* tetragonal NiAu3 (P4/mmm): LDA ab-plane ρ × λ 10.10 10⁻¹⁶ Ω m², (ρλ)_c 9.935 10⁻¹⁶ Ω m²
* tetragonal ZrAg5 (P4/mmm): PBEsol ab-plane ρ × λ 9.918 10⁻¹⁶ Ω m², (ρλ)_c 15.52 10⁻¹⁶ Ω m², Poisson's ratio (Voigt–Reuss–Hill average) 0.365, polycrystalline P-wave velocity 4.026 km/s, isotropic aggregate VS 1.855 km/s, θD^el 240.0 K
* tetragonal WRh2Al (I4/mmm), cell parameters taken from TaRh2Al: r2SCAN ab-plane ρ × λ 8.169 10⁻¹⁶ Ω m², (ρλ)_c 9.653 10⁻¹⁶ Ω m²
* tetragonal Ti2ZnGa (I4/mmm): r2SCAN ab-plane ρ × λ 9.360 10⁻¹⁶ Ω m², (ρλ)_c 22.06 10⁻¹⁶ Ω m²
* tetragonal Ti2WCu (P4/mmm), cell parameters taken from Ti2WAl: PBEsol ab-plane ρ × λ 8.482 10⁻¹⁶ Ω m², (ρλ)_c 10.26 10⁻¹⁶ Ω m²
* fcc Pd, under biaxial strain of -1.5% in the (111) plane: optB86b-vdW ab-plane ρ × λ 3.820 10⁻¹⁶ Ω m², (ρλ)_c 4.941 10⁻¹⁶ Ω m², strain energy per atom 6.021 meV/atom, average in-plane stress (tensile positive) -4.713 GPa
* bcc Na, under biaxial strain of -0.75% in the (111) plane: rVV10 ab-plane ρ × λ 13.45 10⁻¹⁶ Ω m², (ρλ)_c 13.47 10⁻¹⁶ Ω m², average in-plane stress (tensile positive) -0.101 GPa
* rhombohedral IrPt (R-3m), cell parameters taken from IrRh: PBEsol ab-plane ρ × λ 4.205 10⁻¹⁶ Ω m², (ρλ)_c 3.745 10⁻¹⁶ Ω m²
* tetragonal Pd4GeSi (P4/mmm): PBEsol ab-plane ρ × λ 16.05 10⁻¹⁶ Ω m², (ρλ)_c 6.838 10⁻¹⁶ Ω m², Poisson's ratio (Voigt–Reuss–Hill average) 0.371, polycrystalline P-wave velocity 5.001 km/s, isotropic aggregate VS 2.266 km/s, θD^el 304.2 K
* hexagonal Ni2SnSb (P-6m2), under biaxial strain of +2.4% in the (0001) plane: r2SCAN ab-plane ρ × λ 8.103 10⁻¹⁶ Ω m², (ρλ)_c 18.50 10⁻¹⁶ Ω m², strain energy per atom 12.34 meV/atom, average in-plane stress (tensile positive) 4.976 GPa
* CaLa2Mg (P4/mmm), on the lattice of CaLa2Zn: PBEsol ab-plane ρ × λ 20.89 10⁻¹⁶ Ω m², (ρλ)_c 23.74 10⁻¹⁶ Ω m²
* Pt2CuGa (P4/mmm): r2SCAN ab-plane ρ × λ 23.81 10⁻¹⁶ Ω m², (ρλ)_c 16.30 10⁻¹⁶ Ω m²